{"compound": "tetragonal Rb4Mg4Bi3As", "space_group": "I4mm", "method": "CAM-B3LYP", "calculated energy gap [eV]": 3.30}
{"compound": "TaPd", "space_group": "P4/mmm", "system": "(110) surface, 5.9 Å film", "method": "hybrid DFT (HSE06)", "remark": "doubtful: it includes the strain energy of another functional's geometry", "surface energy γ [J/m^2]": 2.42}
{"compound": "eldfellite (NaFeS2O8)", "method": "hybrid DFT (HSE06)", "remark": "not the ground state", "calculated largest energy gap near the Fermi level [eV]": 3.304, "calculated E_gap (HOMO-LUMO) [eV]": 3.304, "highest spin magnetic moment among all atomic sites [μ_B]": 4.215}
{"compound": "hexagonal BaAlGe", "space_group": "P63/mmc", "method": "vdW-DF3-opt2", "DOS within ~0.4 eV of E_F [states/eV per atom]": 0.518}